Compound  Space group  System  Method  Remark  Ionization energy [eV]
Ba2PdSe  R-3m  (11-20) surface, 4.6 Å film  DFT-PBEsol  -  3.40
trigonal KLiHgF₆ (112̄0) surface  P312  thickness t = 5.4 Å  DFT-PBEsol  -  7.94
orthorhombic ZnSnO₃ (010) surface  Pnc2  thickness t = 3.9 Å  DFT-r2SCAN  -  6.37
monoclinic B₄PAs₂Sb (010) surface  Cm  thickness t = 5.1 Å  HISS+SOC  -  6.07
rock-salt SnTe (112̄0) surface  Fm3̄m  thickness t = 17.8 Å  DFT-r2SCAN  -  4.44
monoclinic TaGaOCl₄  C2  two-dimensional crystal, number of layers: 2  DFT-HSE06  -  7.46
CoC₄N₂H₄Cl₂  -  neutral carbon on the chlorine site (C_Cl) in a sheet, 26-site supercell  r2SCAN+rVV10  doubtful  4.77
orthorhombic LiAlSe₂ (010) surface  Pna2₁  thickness t = 16.5 Å  optB88-vdW  -  6.21
monoclinic Mg₃Zn₃S₅Se (010) surface  Cm  thickness t = 5.9 Å  DFT-r2SCAN  -  6.15
TaOsSb  F-43m  (110) surface, 8.7 Å film  DFT-HSE06  -  4.46
monoclinic FeSeS (010) surface  P2₁/c  thickness t = 8.3 Å  r2SCAN+rVV10  -  5.14
BaCaPb  P4/nmm  (101) surface, 8.9 Å film  DFT-HSE06  -  3.70